r2SCAN gives a neutral tin vacancy defect (Vac_Sn) (site 2 of 4) in trigonal AuCu5Sn4Bi2 in P3m1 (36-atom simulation cell, with respect to the elemental phases) a formation enthalpy of 1.00 eV. r2SCAN gives tetragonal TiGeSe4 in I41/a a volume per atom of 21.6 Å³/atom. r2SCAN gives a neutral Fe vacancy in FePSe in P21/c (48-atom cell) an average outward movement of the atoms coordinating the defect site of 0.098 Å and a displacement d_max of the most displaced host atom of 0.319 Å. r2SCAN gives the (10-10) surface plane of hexagonal Zr3Ru2NiGa3 in P-62m (film thickness 6.1 Å) a density of states within about 0.2 eV of the Fermi energy of 0.597 states/eV per atom. PBEsol predicts that gold substituting for copper (Au_Cu) in tetragonal Ti2CuSn in P4/mmm (1 out of 8) has a density of states within about 0.4 eV of the Fermi energy of 1.015 states/eV per atom. LDA predicts that a neutral Si vacancy (next to 1 Mo, 2 Nb, 5 Si and 2 W) in NbWMo2Si8 in I4/mmm (24-atom cell, from the pure elements) (remark: doubtful: it includes the strain energy of another functional's geometry) has a formation enthalpy of 3.46 eV. PBEsol+DMFT gives the (001) surface plane of tetragonal CoPt in P4/nmm (film thickness 14.4 Å) a largest local d moment surviving at long times in the paramagnet of 1.262 μB, a largest equal-time local magnetic moment of any d shell of 1.779 μB and a mass enhancement m*/m of 3.085. PBEsol gives monoclinic Ga2Al2P3Sb in Pm a calculated maximum gap around the Fermi energy of 0.450 eV and a calculated occupied-unoccupied gap of 0.450 eV. MACE-MPA-0 (machine-learned potential) predicts that cubic VWCr2 in Fm-3m has an incompressibility of 321 GPa. r2SCAN+rVV10 predicts that the (110) surface plane of cubic Ba2FeBiO6 in Fm-3m (film thickness 8.7 Å) (remark: not the ground state; doubtful: it includes the strain energy of another functional's geometry) has a surface energy σ of 0.96 J m-2. r2SCAN predicts that a neutral Ga vacancy (10-fold site) in CaNi4Ga8 in C2/m (26-atom cell) has an average outward movement of the atoms coordinating the defect site of -0.071 Å and a displacement d_max of the most displaced host atom of 0.212 Å. PET-OMat-S (machine-learned potential) predicts that monoclinic GaAlB2P4 in Cm has a volume per atom of 15.9 Å³/atom.